crystal	space group	system	theory	remark	result
adsorbed HCl on Ni/Si-terminated NiSi(111)	-	-	rev-vdW-DF2	-	Cl–H bond length in the adsorbate 1.32 Å
the gas-phase reaction HCl + Si(OH)3(Si(OH)3) → SiH(OH)3 + SiCl(OH)3	-	second reactant: a molecular model of an oxygen vacancy, which is an Si-Si bond; surface modeled: silica	PBE0-D3(BJ)//ωB97X-D3(BJ)	not checked against measurements	enthalpy of reaction at 298 K -112.5 kJ mol⁻¹
gas-phase reaction Si(CH3)3(N(CH3)2) + Si(OCH3)(OSiH3)3 → Si(CH3)3(OCH3) + Si(OSiH3)3(N(CH3)2)	-	second reactant: a molecular model of a methoxy group; surface modeled: silica	transition-state theory with Eckart tunneling on ωB97M-V//ωB97X-D3(BJ)	not checked against measurements; part of the path wasn't followed, so the barrier may be higher	log₁₀ of the rate coefficient in cm³ molecule⁻¹ s⁻¹ at 100 °C in the high-pressure limit -29.1; log₁₀ of the rate coefficient in cm³ molecule⁻¹ s⁻¹ at 200 °C in the high-pressure limit -27.1; log₁₀ of the rate coefficient in cm³ molecule⁻¹ s⁻¹ at 300 °C in the high-pressure limit -25.7; log₁₀ of the rate coefficient in cm³ molecule⁻¹ s⁻¹ at 400 °C in the high-pressure limit -24.7
added Pb atom in a-SiO₂	-	total cell charge 0, mean over cells of the lowest-energy site	r2SCAN+rVV10 on r2SCAN geometries	not checked against measurements; a learned potential made the glass	heat of solution relative to bulk Pb 2.33 eV; solution energy relative to a free lead atom -0.77 eV
the aqueous cleavage of the Ge-Ge bond of GeF3-GeH3 (a cluster model of germanium) by HF2⁻	-	3 further explicit waters, etchant at 1 mol/L, associative path	ωB97M-V/C-PCM//B3LYP-D4	this method missed its lab check	ΔG(isolated reactants → TS4 with 2 H transfers) at 25 °C 116.6 kJ mol⁻¹; Gibbs free energy change from the separated reactants to the product complex at 25 °C -19.3 kJ mol⁻¹
clean (0001) surface of ruthenium	-	surface Ru atom (bonded to H and 9 Ru, and to S of the adsorbate; 0.1 Å above the adsorbate-free surface's top heavy atom) beside reacted BuSH (split into C4H9S (on Ru) and H (on Ru)), 0.99 nm⁻² coverage	RPBE ΔSCF on r2SCAN+rVV10 geometries	its lab check passed, but had no case like this; other products may be lower	Ru 3d5/2 XPS peak position on a Fermi-referenced binding-energy scale calibrated with one measured line 279.79 eV; Ru 3d5/2 BE shift from the substrate signal -0.21 eV
fragmentation of surface-bound SiCl₃OCH(CH₂N(CH₃)₂)(CH₃) into SiCl₃ and 1-dimethylamino-2-propanolate (dmap) adsorbates on NiSi₂(111) with silicon termination	-	dmap: 1-dimethylamino-2-propoxide	rev-vdW-DF2	not checked against measurements	ΔE_rxn (species adsorbed separately) -0.71 eV
monoclinic HfO₂(1̄11) hydroxylated to 2.3 OH/nm² at terminal sites and 2.3 OH/nm² at bridging sites	-	reaction O-H* + MoO2Cl2 → O-MoO2Cl* + HCl, lateral cell area: 1.31 nm²	r2SCAN+rVV10	-	QTAIM charge of the reacting O atom at the transition state -1.17 e; QTAIM charge of the reacting H atom at the transition state 0.61 e; QTAIM charge of the reacting Mo atom at the transition state 2.67 e; QTAIM charge of the reacting Cl atom at the transition state -0.70 e
an isolated pair of neutral Cu and Rb atoms	-	lowest electronic state found, head-on collision, by centre-of-mass energy	scalar-relativistic PBE0	not checked against measurements	distance of closest approach at 1000 eV 0.594 Å; distance of closest approach at 3000 eV 0.4129 Å
electron-induced dipolar dissociation of gaseous SO(OH)₂ into SO(OH)⁺ and OH⁻	-	parent molecule: sulfurous acid	r2SCAN-D4//ωB97X-D3(BJ)	not checked against measurements	0 K thermochemical threshold energy 10.28 eV
carbon (C)	Fd3̄m, no. 227	substitutional lanthanum dopant (La_C)	DD-RSH-CAM	-	nearest-neighbour La–C distance, charge state +2 1.92 Å; magnitude of the La displacement from its lattice site for defect charge +2 0.31 Å; nearest-neighbour La–C distance, charge state +1 1.89 Å; magnitude of the La displacement from its lattice site for defect charge +1 0.33 Å; nearest-neighbour La–C distance, charge state 0 1.95 Å; magnitude of the La displacement from its lattice site for defect charge 0 0.22 Å
Si_Ni in δ-Ni₂Si(100) (Ni-terminated, 3.8 Å below the surface)	-	lattice constants ordered b < a < c, silicon displaced from the site upon relaxation	rev-vdW-DF2	run without spin, though it may be magnetic; a host atom moved far off its site	vertical position of Si above the clean surface's outermost atoms -1.84 Å; off-centre displacement of the silicon atom 1.95 Å; shortest Si–Ni distance 2.24 Å; distance between Si and its nearest Si neighbour 2.47 Å; atoms-in-molecules (AIM) charge of silicon 0.51 e; maximum host-atom displacement 1.21 Å